Simulation summary

DFT-HSE06 run on rhombohedral BaTiO₃, iron-for-titanium substitution (remark: not converged with the cell's size; less sure for a partly filled d or f shell; a charge may not be stable; the host's gap is unsure; this method missed its lab check) finished: transition level above valence band (+3/+2) = 0.47 eV, transition level below conduction band (+3/+2) = 3.69 eV
DFT (LDA) run on anatase polymorph of TiO₂ with 1 O-site vacancy and substitution of 2 Ti by Nd per 8 formula units, most stable configuration found, fully relaxed cell, P1 symmetry, ideal anatase axes with a ≤ b (remark: the same calculation in r2SCAN+rVV10 missed its lab check; the anatase cell is probably only metastable; the anatase cell is partly reconstructed) finished: soft-mode frequency along a = 223 cm-1, soft-mode share of the ionic permittivity along a = 0.11